{"compound": "WMoTe3Se", "space_group": "P-6m2", "method": "r²SCAN+rVV10", "hole mass (in the ab plane) [m_e]": 0.53, "hole mass (along c) [m_e]": 13}